Computed values

formula  symmetry  system  theory  remark  result  experiment
rhombohedral ZnGeAs2 (zinc germanium arsenide)  R3m  shear strain of +5.4% between the [1-100] and [0001] directions  rSCAN  -  calculated band-gap energy 0.00 eV  unstrained ZnGeAs2 (chalcopyrite, I-42d): band gap = 1.16 eV
trigonal Cr3TaCN3  P3m1  -1.6% [0001] uniaxial strain  DFT (PBEsol)  -  average transverse strain 0.416 %  -
TaSSe  -  2D slab, biaxially strained in plane by +1%  DFT (PBEsol)  doubtful  vacuum work function 5.78 eV  -
tetragonal SnZnO2  P4mm  -  SCAN  doubtful: it includes the strain energy of another functional's geometry  E_form -1.25 eV per atom  -
Rb5Hg3  P3m1  -  PET-OMAD-S (machine-learned potential)  without LO-TO splitting  ω_max(Γ) 79 cm⁻¹  -
rhombohedral VAlO3  R32  +2% [11-20] uniaxial strain  DFT (PBEsol)  -  volume per atom 9.3 Å³ per atom  -
trigonal CdMg4S5  P3m1  -  MS2  doubtful: it includes the strain energy of another functional's geometry  E_form -1.38 eV per atom  -
hexagonal NaLaNi4Si2  P-6m2  -  DFT (r2SCAN)  -  calculated band-gap energy 0.00 eV  -
hexagonal Cd2SeS  P6_3mc  -  DFT (PBEsol)  without LO-TO splitting  ω_max(Γ) 287 cm⁻¹  -
tetragonal BaRu2P2  I4/mmm  -  DFT (r2SCAN)  doubtful: it includes the strain energy of another functional's geometry  E_form -1.06 eV per atom  -
tetragonal In2PAs  P-4m2  (100) plane strained biaxially by +1%  PET-OMat-S (machine-learned potential)  -  volume per atom 28.4 Å³ per atom  -
orthorhombic NbTa3  Cmmm  -  DFT (LDA)  -  electronic density of states near the Fermi level (within about 0.2 eV) 1.476 states/eV per atom; Fermi velocity averaged over the Fermi surface 4.443 10⁵ m/s  -